{"compound": "rhombohedral Ga3AuZr2", "space_group": "R-3m", "method": "HSE12", "density of states within about 0.2 eV of the Fermi energy [states/eV per atom]": 0.283}
{"compound": "hexagonal LiICl2", "space_group": "P6_3/mmc", "method": "evGW@r2SCAN", "computed lowest direct band-gap energy E_dir [eV]": 4.146}
{"compound": "hexagonal TaC", "space_group": "P-62m", "experimental value": "TaC (Fm-3m): formation enthalpy = -146.4 kJ/mol (single crystal, 298 K)", "method": "AM05", "formation energy per atom [eV per atom]": -0.1}
{"compound": "monoclinic Sn2In5", "space_group": "C2/m", "method": "SG4", "computed E_gap [eV]": 0.0}
{"compound": "tetragonal Tl6PtSr", "space_group": "P4/mmm", "method": "MACE-MPA-0 (machine-learned potential)", "remark": "doubtful: it relaxed to a cell whose proportions differ from the given one's by over 8%", "formation energy per atom [eV per atom]": -0.1}
{"compound": "tetragonal InCoHf2", "space_group": "P4/mmm", "system": "spins ferromagnetic", "method": "GGA-PBEsol", "lattice parameter along the a axis [angstrom]": 3.015, "length of lattice vector c [angstrom]": 7.945, "mass per unit volume [g/cm3]": 12.21, "average nearest-neighbor distance ⟨d_NN⟩ [angstrom]": 2.771}
{"compound": "Lu2SSe2", "space_group": "Immm", "system": "+2% uniaxial strain along [001], other dimensions held", "method": "AM05", "computed lowest direct band-gap energy E_dir [eV]": 1.372}
{"compound": "tetragonal InPt3", "space_group": "I4/mmm", "method": "WC", "density of states within about 0.2 eV of the Fermi energy [states/eV per atom]": 0.902, "Fermi-surface average of v_F [10⁵ m/s]": 3.334}
{"compound": "orthorhombic SnIn3Co2Cu2", "space_group": "Pmm2", "method": "r²SCAN", "V/N [Å3/atom]": 17}
{"compound": "NbMo3CN3", "space_group": "P3m1", "system": "+2.4% biaxial strain in the (0001) plane", "method": "DFT-LDA", "density of states within about 0.2 eV of the Fermi energy [states/eV per atom]": 0.371}
{"compound": "monoclinic SnY2Te4", "space_group": "Cm", "system": "at 0.5 GPa", "method": "HSE", "V/N [Å3/atom]": 35}
{"compound": "MgPbSn2Te4", "space_group": "Imma", "system": "Imma order with 62% unlike pairs", "method": "r²SCAN", "V/N [Å3/atom]": 32}
{"compound": "tetragonal AlCu6Ni", "space_group": "P4/mmm", "method": "EAM (force field)", "wavenumber of the lowest-lying optical phonon at the Brillouin zone centre (negative if imaginary) [cm^-1]": 102.8}
{"compound": "tetragonal MgCaRb2Sb2", "space_group": "P-4m2", "method": "r²SCAN", "computed lowest direct band-gap energy E_dir [eV]": 1.675}
{"compound": "triclinic C12H12Br4CuN2", "space_group": "P-1", "method": "DFT-LDA", "density of states within about 0.4 eV of the Fermi energy [states/eV per atom]": 0.090}
{"compound": "Lu2Co3NiSi4", "space_group": "C222", "method": "HISS", "density of states within about 0.4 eV of the Fermi energy [states/eV per atom]": 0.339}
{"compound": "monoclinic SbAlCl6", "space_group": "C2/m", "system": "-0.5% biaxial strain in the (010) plane", "method": "CHGNet 0.3.0+D3(BJ) (machine-learned potential)", "energy relative to the unstrained structure [meV per atom]": 0.067, "average in-plane stress (tensile positive) [GPa]": -0.071}
{"compound": "tetragonal Fe7Si", "space_group": "I4/mmm", "method": "BEEF-vdW", "magnetic moment [μB per atom]": 1.9}
{"compound": "triclinic C10H22", "space_group": "P-1", "system": "at 1 GPa", "method": "rVV10", "remark": "doubtful", "hole effective mass (harmonic mean over directions) [m_e]": 2.192}
{"compound": "orthorhombic C14H8ClNO2", "space_group": "P2_12_12_1", "system": "at 1.5 GPa", "method": "r2SCAN+D4", "computed E_gap [eV]": 1.9}
{"compound": "tetragonal MnBeS2", "space_group": "I-42d", "method": "WC", "magnetic moment [μB per atom]": 0.0}
{"compound": "tetragonal Bi2Ca2KCs", "space_group": "P4mm", "method": "LDA+SOC", "V/N [Å3/atom]": 40}
{"compound": "tetragonal Sn4MgTe5", "space_group": "I4/m", "method": "GGA-PBEsol", "remark": "without LO-TO splitting", "highest Γ-point phonon frequency [cm^-1]": 173}
{"compound": "monoclinic Mo12AlTi", "space_group": "P2/m", "system": "at 3 GPa", "method": "r²SCAN", "lattice parameter along the a axis [angstrom]": 6.856, "lattice constant b [angstrom]": 4.423, "length of lattice vector c [angstrom]": 7.662, "mass per unit volume [g/cm3]": 9.446, "average nearest-neighbor distance ⟨d_NN⟩ [angstrom]": 2.662, "d_min(Mo–first shell) [angstrom]": 2.640}
{"compound": "tetragonal CoTi2", "space_group": "I4/mmm", "system": "+2.4% uniaxial strain along [110], other dimensions held", "method": "GGA-PBEsol", "remark": "doubtful", "magnetic moment [μB per atom]": 0.1}
{"compound": "hexagonal InNi2CoSb", "space_group": "P-6m2", "system": "+0.75% uniaxial strain along [1-100]", "method": "r²SCAN", "average lateral strain [%]": -0.267}
{"compound": "Bi2Mo2O7", "space_group": "Fd-3m", "method": "r²SCAN", "formation energy per atom [eV per atom]": -1.7}
{"compound": "tetragonal Hg4PbS3Te2", "space_group": "I4/mmm", "method": "GGA-PBEsol", "V/N [Å3/atom]": 24}
{"compound": "monoclinic AlNiCoSi2", "space_group": "P2/c", "method": "EV93", "computed E_gap [eV]": 0.0}
{"compound": "cubic Sn4Pt5Ag3Zr4", "space_group": "P-43m", "method": "HSE", "remark": "doubtful: it includes the strain energy of another functional's geometry", "formation energy per atom [eV per atom]": -0.7}
{"compound": "Ir3Al", "space_group": "I4/mcm", "system": "+1% biaxial strain in the (001) plane", "method": "r²SCAN", "density of states within about 0.2 eV of the Fermi energy [states/eV per atom]": 0.725, "energy relative to the unstrained structure [meV per atom]": 4.096, "average in-plane stress (tensile positive) [GPa]": 4.263}
{"compound": "monoclinic Cu4AgPt3", "space_group": "P2/m", "method": "PET-OMat-S (machine-learned potential)", "shear modulus (VRH average) [GPa]": 58.79, "isotropic Young's modulus in the Voigt–Reuss–Hill (VRH) scheme [GPa]": 157.9, "Hill-averaged Poisson ratio": 0.343, "speed of sound (longitudinal, polycrystalline) [km s⁻¹]": 4.199, "transverse elastic wave velocity in the polycrystal [km s⁻¹]": 2.051, "Debye characteristic temperature from elastic data [K]": 284.1}